DFT results

Within r2SCAN+rVV10, the reaction Nb-O + H2S → Nb-SH + H-O of one molecule with one Nb-O bond in Nb2O5 in non-crystalline form (encounter complex before reaction at one typical 1.94 Å bond, first shell of attacked Nb: 7 O, of departing O: 2 Nb, angle at O 166°) (remark: a learned potential made the glass) is found to have a distance between the attacked Nb and the leaving O of 1.99 angstrom, an interatomic distance from the attacked Nb center to the S of the reacting molecule of 2.65 angstrom, an internuclear distance r from the transferred H to the S of the attacking molecule of 1.34 angstrom and an O(leaving)–H(transferred) distance of 2.52 angstrom.